We ran r2SCAN+rVV10 with HSE06 band edges on Pt(111) bonded to orthorhombic perovskite-structured LaInO3(001) and found that its electron Schottky barrier is 2.07 eV. We ran DFT-HSE06 on the cubic ZnS(110)/CuGaS2(110) interface (remark: this method missed its lab check) and found that its conduction-band offset (ZnS minus CuGaS2) is 0.27 eV. When the CuGaTe2(110)/InGaAs2(100) [zincblende (110)] interface is calculated with DFT-HSE06 (remark: not checked against measurements), the valence-band offset (CuGaTe2 minus InGaAs2) is 0.22 eV and the conduction-band offset (CuGaTe2 minus InGaAs2) is 0.84 eV. When Ge2Sb2Te5(0001) covered by Hf2Te(001) is calculated with r2SCAN+rVV10 (remark: this method failed a lab check: work of separation), the work of separation is 0.64 J/m2.